compound & symmetry & theory & remark & formation enthalpy [eV/atom] \\
\hline
rhombohedral holmium scandium antimonide (HoScSb2) & R-3m & GGA-PBEsol & - & -0.94 \\
GdScO3 & Pnma & r²SCAN & doubtful: it includes the strain energy of another functional's geometry & -3.81 \\
orthorhombic Al3PN2 & Cmc2_1 & GGA-PBE & - & -1.01 \\
rhombohedral zinc bismuth selenide (ZnBi2Se4) & R-3m & PBE+D3(BJ) & - & -0.40 \\
orthorhombic strontium hafnium oxide (Sr2HfO4) & Pbam & SevenNet-l3i5 (machine-learned potential) & - & -3.16 \\
orthorhombic Hf3Ti3N4O6 & Amm2 & rVV10 & doubtful: it includes the strain energy of another functional's geometry & -2.66 \\
monoclinic GaAl5As2P4 & Cm & GGA-PBE & - & -0.27 \\
trigonal cadmium manganese telluride (CdMnTe2) & P312 & GGA-PBE & not the ground state & -0.15 \\
TaWCN & Cm & GGA-PBE & doubtful: it includes the strain energy of another functional's geometry & -0.58 \\
trigonal lutetium scandium gallium oxide (LuScGa2O6) & P-3m1 & MACE-MPA-0 (machine-learned potential) & - & -2.89 \\
rhombohedral ordered Mg0.5Zn0.5O & R-3m & GGA-PBE & doubtful: it includes the strain energy of another functional's geometry & -2.10 \\
trigonal aluminum indium phosphide (Al5InP6) & P31m & PET-OMAD-S (machine-learned potential) & - & -0.50 \\
orthorhombic hafnium zirconium titanium nitride (Hf2ZrTi2N5) & Imm2 & LDA & doubtful: it includes the strain energy of another functional's geometry & -2.38 \\
monoclinic potassium silver selenide (KAg3Se2) & C2/m & MACE-MPA-0 (machine-learned potential) & - & -0.43 \\
monoclinic WReS3Te & P2_1/m & LDA & doubtful: it includes the strain energy of another functional's geometry & -0.54 \\
orthorhombic ordered SnS1.5Te0.5 & Ima2 & PET-OMAD-S (machine-learned potential) & - & -0.32 \\